* GaInSe3 quintuple layer of α-In2Se3 type (Se-In-Se-Ga-Se from the top), the polar form is the one with its fourfold metal below, in the reversed form with its fourfold metal above, on the polar form's lattice: r2SCAN+rVV10 (remark: not checked against measurements) minimum bond length d(Ga–Se) for Ga in 6-fold coordination 2.56 Å, longest Ga-Se distance for 6-coordinate Ga 2.75 Å, minimum bond length d(In–Se) for In in 4-fold coordination 2.51 Å, longest In-Se distance for 4-coordinate In 2.61 Å